PBEsol ΔSCF on r2SCAN geometries run on Cu2O [Pn-3m], interstitial H, charge +1, atom: Cu with 2 O at 1.88 to 1.93 Å and 5 Cu at 2.40 to 2.50 Å, part of the defect (remark: such values missed their lab check, which had only other elements) finished: change in copper 2p binding energy from its perfect-crystal value = 0.93 eV